Simulation summary

We ran optB88-vdW//rev-vdW-DF2 on CH3CH(CH3)OH adsorbed on Mo(110) precovered with 2.7 CH2CHCH2 per nm² (1.12 nm² cell) (remark: the same calculation in rev-vdW-DF2 missed its lab check on clean surfaces) and found that its adsorption energy (negative if bound) is -0.82 eV and its change in adsorption energy from the clean surface (positive if weaker) is 0.26 eV.
We ran rev-vdW-DF2 on the reaction CCC* → C2* + C* on Ni(111) (remark: not checked against measurements) and found that its reaction energy (each species adsorbed separately) is 0.28 eV.
We ran HSE06 on the B_Ga–Zn_Ga pair in hexagonal GaN (charge 0, spin 1/2, about C1 symmetry, nucleus: Ga with 4 N at 1.89 to 1.95 Å, 1.94 Å from the atom with the most spin) (remark: the isotropic part lacks core polarization) and found that its principal ⁶⁹Ga hyperfine value (smallest in size) is -94.3 MHz, its principal ⁶⁹Ga hyperfine value (middle in size) is -95.9 MHz and its principal ⁶⁹Ga hyperfine value (largest in size) is -97.0 MHz.
When Nb3 cluster adsorbed on clean NiAl(110) (unreacted on the surface) is calculated with RPBE (remark: the same calculation in r2SCAN+rVV10 missed its lab check), the energy of the heaped or upright form less the flat-lying form is 1.78 eV.
We ran rev-vdW-DF2 on the reaction HfCl4* + SiI3* → HfCl3* + SiClI3* on Si-terminated HfSi(210) (axes b < c < a) (remark: close to its periodic image, so may depend on the cell's size; the barrier may be too low, as DFT didn't follow the whole path; a much lower path may exist) and found that its Hf-Cl distance in the transition state (breaking bond) is 3.76 Å, its Cl-Si distance in the transition state (forming bond) is 2.30 Å, its magnitude of the transition state's imaginary frequency (rigid slab) is 35 cm-1, its net Bader charge on the adsorbate in the transition state is -1.10 e and its zero-point correction to the forward barrier is 0.00 eV.
We ran HISS on O-deficient site (V_O) with added N close to the a-ZrO2/a-SiO2 interface (within non-crystalline ZrO2, 1.2 Å from interface no. 1) (remark: one site in one model; the defect moves or rebonds away from this site; includes a wider rearrangement of the stack; an unsure charge correction; the same calculation in HSE06 missed its lab check) and found that its transition level above valence band of amorphous ZrO2 (+5/+4) is 2.20 eV and its transition level above valence band of amorphous ZrO2 (+4/-1) is 2.95 eV.
We ran LAK on r2SCAN geometries on an O atom (bonded to 3 Ga; 2.91 Å from the defect) at an O vacancy (charge +2; the missing O was bonded to 3 Ga; nearest metals Ga at 1.9 Å, Ga at 2.2 Å, Ga at 2.9 Å, Ga at 3.0 Å and Ga at 3.2 Å) in Ga2O3 with an amorphous structure (remark: such values missed their lab check; a learned potential made the glass; includes a lasting rearrangement of the glass) and found that its quadrupole coupling C_Q of ¹⁷O is 5.86 MHz.
We ran r2SCAN ΔSCF on an O atom (neighbours Ga at 1.80 Å (which has 4 O), Zn at 1.91 Å (4 O), Zn at 1.92 Å (5 O); 3.78 Å from the defect) at an O vacancy (charge 0; the missing O was bonded to 2 Ga and 1 Zn; nearest metals Ga at 1.0 Å, Ga at 2.0 Å, Zn at 2.4 Å, Zn at 3.1 Å and Zn at 3.6 Å) in amorphous In-Ga-Zn oxide (In:Ga:Zn = 1:3:6) (remark: not checked against measurements; a learned potential made the glass) and found that its core-level O 1s binding-energy shift (relative to its element's mean in the defect-free film) is -0.06 eV.
We ran PBEsol ΔSCF on r2SCAN+rVV10 geometries on a surface Si atom (bonded to H and 3 Si, and to Ni of the adsorbate; 0.2 Å below the adsorbate-free surface's top heavy atom) beside the adsorbed product of the step Si-H* + Ni(iPr-amd)2 → Si-Ni(iPr-amd)* + HiPr-amd (iPr-amd = N,N'-diisopropylacetamidinato) on Si(100)-(2×1), with one H on each dimer atom (coverage 0.85 per nm²) (remark: its lab check passed, but had no case like this; the product may have lower forms) and found that its core-level Si 2p3/2 binding energy (from the vacuum level of the adsorbate-free surface, calibrated to one measured line) is 104.15 eV and its core-level Si 2p3/2 binding-energy shift (relative to the substrate's own line) is 0.16 eV.
We ran r2SCAN with a full core hole on an O atom (neighbours Ga at 1.77 Å (which has 4 O), Ga at 1.82 Å (3 O); 2.96 Å from the defect) at an O vacancy (charge 0; the missing O was bonded to 3 Ga; nearest metals Ga at 1.5 Å, Ga at 1.5 Å, Ga at 3.4 Å, Ga at 3.7 Å and Ga at 3.7 Å) in amorphous In-Ga oxide (In:Ga = 1:5) (1 eV broadening, energy scale calibrated to ZnO's measured peak) (remark: such values missed their lab check; a learned potential made the glass; includes a lasting rearrangement of the glass) and found that its peak energy of the O K-edge absorption (5th of 5 peaks) is 546.6 eV.
When the aqueous cleavage of the Si-O bond of SiH(SiH3)2-OH (a cluster model of silicon) by water (helped by H3PO4) (extra explicit waters: 3, etchant: 1 M, mechanism: associative) is calculated with LC-ωPBE-D3(BJ)/SMD//B3LYP-D4 (remark: this method missed its lab check), the Gibbs energy barrier at 25 °C (largest rise from the reactants or any minimum reached first) is 57.6 kJ/mol and the log10 of the Eyring rate per bond in s⁻¹ (25 °C, 1 mol/L of etchant) is 2.7.
When an O atom (bonded to 4 In; 3.68 Å from the defect) at an O vacancy (charge 0; the missing O was bonded to 3 In; nearest metals In at 1.6 Å, In at 2.0 Å, In at 2.4 Å, Zn at 3.1 Å and In at 3.5 Å) in amorphous In-Zn-O with In:Zn = 2:1 is calculated with r2SCAN (remark: such values missed their lab check; a learned potential made the glass), the quadrupole coupling C_Q of ¹⁷O is -1.38 MHz and the field-gradient asymmetry η is 0.62.
We ran r2SCAN+rVV10 on (Li, B) co-doped layered hexagonal ZnO with 8.33% Li and 8.33% B on the cation sites, layers held flat (fully relaxed Zn40Li4B4O48 supercell, one special quasi-random structure) (remark: not checked against measurements) and found that its lattice constant a is 3.345 Å and its lattice constant c is 4.496 Å.
When the reaction Ru(cymene)(chd)* → Ru(chd)* + cymene* on Ru(10-15) precovered with 11.8 H per nm² (1.69 nm² cell, chd: 1,3-cyclohexadiene, cymene: p-cymene) is calculated with r2SCAN+rVV10//rev-vdW-DF2 (remark: the same calculation in rev-vdW-DF2 missed its lab check on clean surfaces' barriers; the barrier may be far too high, as the path may not begin at the reactant's lowest pose; the barrier may be far too high, as the top wasn't joined to the reactant; no saddle, as the path falls straight to the products), the energy of the proposed path's top relative to the gas-phase reactant is -3.60 eV.
When an F atom (bonded to C; one of 6 alike) of intact adsorbed hexafluoroacetylacetone (enol) on bare (111)-oriented aluminum surface (adsorbate coverage of 0.91 per nm²) is calculated with r2SCAN ΔSCF on r2SCAN+rVV10 geometries (remark: not checked against measurements), the initial-state part of the F 1s shift (relative to F bonded to C in gaseous Hhfac, a mean over 6 such atoms, after adding the adsorbate-free surface's work function) is -0.67 eV.
We ran PBEsol on HSE06 geometries on Al on Ge's site next to Si on Ge's site in rutile GeO2 [P42/mnm] (charge 0, spin 1/2, about Cs symmetry, nucleus: O with 1 Si at 1.78 Å and 2 Ge at 1.90 to 1.95 Å, 2.54 Å from the atom with the most spin, mean of 2 alike) and found that its isotropic ¹⁷O hyperfine coupling a is -2.09 MHz, its axial ¹⁷O hyperfine coupling b (A∥ = a + 2b) is -6.57 MHz, its quadrupole coupling eQVzz/h of ¹⁷O is 6.60 MHz and its net spin on the atom (in its Voronoi cell) is 0.038 electrons.
We ran PBEsol on BAs [F-43m] (under a constant hydrostatic tension of 2 GPa, in shear on (111) along [11-2], other stresses relaxed, stress and strain counted from the hydrostatic state) and found that its true shear stress (at 21% shear strain) is 15.4 GPa, its true shear stress (at 24.5% shear strain) is 16.3 GPa, its true shear stress (at 28% shear strain) is 17.1 GPa, its true shear stress (at 31.5% shear strain) is 17.5 GPa, its true shear stress (at 35% shear strain) is 18.0 GPa and its true shear stress (at 38.5% shear strain) is 18.2 GPa.
We ran optB88-vdW on rev-vdW-DF2 geometries on an ordered monolayer of the sulfonic acid C10H5F17O3S (R-SO3H → RSO3* + H*, R = 1H,1H,2H,2H-perfluorodecyl, H* on a surface anion) on unmodified AlN (10-10) surface (surface density 2.59 molecules per nm², 2 in each cell) (remark: not checked against measurements) and found that its reaction energy per molecule (from the uncoated surface and the gas, negative if favourable) is -6.17 eV.
When a W_Ga center in InGaZnO4 [P2/m] (row-ordered Ga/Zn, charge state +2, S = 1/2, approximate Cs symmetry) is calculated with HSE06 (remark: sensitive to the k-mesh), the net spin on all the Ga atoms is 0.02 electrons, the net spin on all the In atoms is 0.01 electrons, the net spin on all the O atoms is 0.24 electrons, the net spin on all the W atoms is 0.72 electrons and the net spin on all the Zn atoms is 0.00 electrons.
When an O atom (bonded to 2 Ga and 1 Zn; 2.77 Å from the defect) at interstitial H (charge -1; as a hydroxyl; nearest metals Ga at 2.4 Å, Zn at 2.7 Å, Ga at 2.8 Å, Ga at 3.0 Å and Ga at 3.0 Å) in amorphous Ga-Zn-O with Ga:Zn = 2:1 is calculated with r2SCAN (remark: not checked against measurements; a learned potential made the glass; metals trap two of the electrons; without the cell's charged background, about 0.2 eV higher per unit of positive charge; with the core hole its sign may differ), the initial-state O 1s binding-energy shift (relative to its element's mean in the defect-free film) is -0.24 eV and the initial-state O 1s binding-energy shift (relative to the same atom without the defect) is -0.09 eV.
We ran r2SCAN+rVV10 on a ferroelectric Pca2_1 Hf0.5Zr0.5O2(001) film sandwiched between Mo(110) electrodes under short-circuit conditions (8 cation planes thick, ordered alloy, bcc Mo strained to fit the film, abrupt single-domain model, polarization counted from cubic fluorite, with Hf in place of all the outermost cations at its top interface) (remark: not checked against measurements) and found that its difference between the polarities in the two interfaces' mean electron barrier (polarized up minus down) is -0.06 eV, its energy difference between the polarities (polarized up minus down) is -0.02 J/m² and its voltage on the top electrode that makes both polarities equally stable (to first order) is 0.01 V.
When the reaction SiH2Cl2* → SiHCl2* + H* on Si-terminated NbSi2(10-12) precovered with 5.2 I per nm² (1.53 nm² cell) is calculated with optB88-vdW//rev-vdW-DF2 (remark: the same calculation in rev-vdW-DF2 missed its lab check on clean surfaces' barriers; the layer rearranges into a higher form than its reference, and a lower one may exist; the barrier may be far too high, as the top wasn't joined to the reactant; no saddle, as the path falls straight to the products), the energy of the proposed path's top above the separately adsorbed products is 0.81 eV.
We ran HSE06 on r2SCAN geometries on H interstitial at the Ga core of the perfect 60° dislocation in GaAs [F-43m] (Burgers vector 1/2⟨110⟩, line along ⟨110⟩, glide plane (111), core structure: glide set, with a 5/7 ring and a single period, one defect per 16.0 Å of line) (remark: not checked against measurements) and found that its most stable charge state (at the core, Fermi level at mid-gap) is -1 e, its most stable charge state (in the bulk, Fermi level at mid-gap) is 1 e and its transition level above the bulk valence band (+1/-1, in the bulk) is 0.92 eV.
We ran HSE06//r2SCAN+rVV10 on amorphous HfO2 with 5.0 HBr nm⁻² adsorbed on the clean surface (surface unit cell of 1.20 nm²) (remark: a rebuilt layer, which a real surface needn't reach; one patch of a glass that a learned potential made) and found that its lowest unoccupied level of the slab's upper half (relative to vacuum) is -2.82 eV.